DFT results

* TaSiTe (space group #129), I_Te center, 1-in-8 replacement: TPSS (remark: doubtful: it includes the strain energy of another functional's geometry) substitution energy 0.73 eV
* wolframite-type TaScO4, Mo_Ta center, 1-in-4 replacement: DFT-r2SCAN substitution energy 4.17 eV
* HfSn3S3Se5 (space group P3m1), As substituting for S (site 3 of 3), 1 in 9: PET-OMat-S+D3(BJ) (machine-learned potential) substitution energy 1.50 eV
* NiAs-type SnAu, Pt_Au center, 1-in-16 replacement: DFT-PBEsol substitution energy -0.68 eV
* Al3In3PAs5 (space group #6), Zn_Al center (next to 3 As and 1 P), 1-in-6 replacement: DFT-r2SCAN substitution energy 1.18 eV
* Ga3Cu4PtY2 (space group #115), Zr_Y center, 1-in-8 replacement: PET-OMat-S (machine-learned potential) substitution energy 0.73 eV
* SnS2 (space group #141), Ru_Sn center, 1-in-8 replacement: DFT-r2SCAN substitution energy 0.72 eV
* Co8Ta3Ti (space group #115), W_Ta center (next to 12 Co and 4 Ta), 1-in-6 replacement: PET-OMat-S (machine-learned potential) substitution energy 0.74 eV
* Ga5P3Se3 (space group #6), As_Se center (2-fold site), 1-in-9 replacement: DFT-HSE06 substitution energy 1.75 eV
* Ni8P (space group #139), Pt_Ni center (next to 11 Ni and 1 P), 1-in-24 replacement: DFT-r2SCAN substitution energy -0.14 eV
* Sn2BaGe2 (space group #139), Ca_Ba center, 1-in-5 replacement: MACE-MPA-0 (machine-learned potential) (remark: doubtful: it relaxed to a cell whose proportions differ from the given one's by over 8%) substitution energy 0.61 eV
* CuAu3La2 (space group #25), Cd_Au center (next to 3 Au), 1-in-12 replacement: DFT-PBEsol substitution energy 0.62 eV